Calculated properties

r2SCAN predicts that AlPdGd (P-62m) has an E_form of -0.85 eV atom⁻¹.
VASP (PBEsol with hybrid band edges) gives a GaAs–GaP alloy (15% GaP) with germanium and tellurium doping levels of 10^20.2 and 10^18.8 cm⁻³, respectively, grown at 1000 °C (anion share 0, hydrogen pressure 10^−1 bar) and post-annealed at 475 °C a log₁₀(p/cm⁻³) of 19.20, a log₁₀ solid solubility (cm⁻³) of 20.35 and a supersaturation of the dopant of -0.0392 eV.